First-principles data

crystal, space group, system, functional, remark, calculated energy band gap [eV], measured
F6 P1 Tl1, R-3m, -0.8% biaxial strain in the (0001) plane, HSE06, -, 7.30, -
tetragonal SiS2, I-42d, -0.8% biaxial strain in the (001) plane, evGW0@r2SCAN, -, 4.74, -
Cd1 Cl6 Na2 Pb1, R3, +0.5% uniaxial strain along [1-100], evGW0@PBEsol, -, 5.56, -
Ge2 Si3 Sn1, I-4m2, -, PBEsol, doubtful: the gap is so narrow that the bands may be crossed or inverted, 0.09, -
3R-WS2, R3m, at 0.5 GPa, r2SCAN+D3(BJ), -, 1.11, "WS2 (3R, R3m) at ambient pressure: optical gap 2.07 eV"
Al2 Au1 Pd1 Ta2, C2/m, -, WC, -, 0.00, -
BeZn2S2Se, P3m1, -, evGW0@r2SCAN, -, 3.60, -
Al1 Au1 S3 Sr1, Cmcm, -, HSE06, -, 2.29, -
As3 P1 Si2 Zn2, C2, +3% biaxial strain in the (001) plane, evGW0@r2SCAN, -, 1.56, -
NiTiAl2, P3m1, -, HSE12+SOC, -, 0.00, -
LiLa2NbO6, P21/c, -, HISS, -, 5.85, -
Ag1 Sc1 Si1 Sn1, Pmmm, -, HSE06, -, 0.00, -
Al1 As1 Ga2 P2, P3m1, +1.2% biaxial strain in the (0001) plane, r2SCAN, -, 1.67, -
CaSc2O4, Fd-3m, -, HSE06, -, 5.57, -
Mg2SnO4, Cmc21, at 5 GPa, RS-DDH, -, 5.61, -
F5 Se2 Si1, C2/m, +1.5% shear strain between [100] and [010], rVV10, -, 0.00, -
Pt3 Rb2 Te4, Fmmm, -, DD-r2SCANH, -, 1.61, -
zinc-blende BeS, F-43m, -1.5% biaxial strain in the (001) plane, LDA, -, 2.78, unstrained BeS (F-43m): band gap 5.5 eV
Ge1 Si3, P2/m, -, mTASK, -, 1.15, -
rock-salt ScP, Fm-3m, -, optB88-vdW, -, 0.00, band gap 1.1 eV (p to d gap)
Cd3Mn3Se4Te2, P3m1, on the lattice of Mg3Mn3Se4Te2, HSE06, -, 0.80, -
Au1 Br2 Cl1 Na4, P2/m, -, r2SCAN+D4, -, 2.81, -
K3O4F, I4/mmm, -, AM05, -, 0.00, -
Al5AsSb4, R3m, +1% uniaxial strain along [1-100], HSE06, -, 1.05, -